Hf1 O2 S2 Zr1 (Cmmm, #65)
functional: PBE
E_f: -2.34 eV per atom

cubic double perovskite Ba2YTaO6
functional: r2SCAN
remark: doubtful: it includes the strain energy of another functional's geometry
E_f: -3.52 eV per atom

Au1 Lu1 Pt3 Zr1 (Cm, #8)
functional: PBE
E_f: -0.94 eV per atom

H3 Mn1 Sn1 (Cmcm, #63)
functional: MACE-MPA-0 (machine-learned potential)
remark: doubtful: it includes the strain energy of another functional's geometry
E_f: 0.17 eV per atom

Bi1 Sc3 Se2 Te4, two-dimensional crystal
functional: LDA
remark: doubtful: it includes the strain energy of another functional's geometry
E_f: -1.06 eV per atom

Bi2 Li1 Na1 O6 (R32, #155)
functional: AM05
E_f: -1.02 eV per atom

TaVNb2O10 (Cm)
functional: r2SCAN
E_f: -2.82 eV per atom

Hf4Zr6AlVN12 (C2)
functional: SevenNet-0 (machine-learned potential)
E_f: -1.57 eV per atom